| Formula | Case | Theory | Remark | Result |
|---|---|---|---|---|
| adsorbate-free β-Ga2O3(010) | surface O atom (bonded to Ga, and to Mo of the adsorbate; 1.0 Å above the adsorbate-free surface's top heavy atom) beside reacted MoF6 (split into F4Mo (on Ga and O) and 2 × F (on Ga)), adsorbate coverage of 0.73 per nm² | r²SCAN ΔSCF on r²SCAN+rVV10 geometries | its lab check passed, but had no case like this; the surface is metastable, as it has a lower form; other products may be lower; less sure, as electrons probably drifted into a level that the hole pulls down | O 1s BE (vs. E_vac of the adsorbate-free surface, one-point calibration to experiment) 538.16 eV; ΔE_B(O 1s) relative to the substrate line 1.81 eV; final-state component of the O 1s CLS (referenced to the substrate line) -0.77 eV |
| hydroxylated hexagonal La2O3(0001), with 10.0 OH per nm² | surface O atom (bonded to 2 La, and to Ti of the adsorbate; 0.1 Å below the adsorbate-free surface's top heavy atom) beside the adsorbed product of the step O-Ti(NMe2)3* + H2O → O-Ti(NMe2)2(OH)* + HNMe2 (earlier: Ti(NMe2)4 binds at O-H and loses NMe2 as HNMe2), coverage 0.83 per nm² | HSE06 ΔSCF on r²SCAN+rVV10 geometries | its lab check passed, but had no case like this; one of several forms of this termination; the surface is metastable, as it has a lower form; the product may have lower forms; a little less sure, as it converged slowly | O 1s BE (vs. E_vac of the adsorbate-free surface, one-point calibration to experiment) 533.06 eV |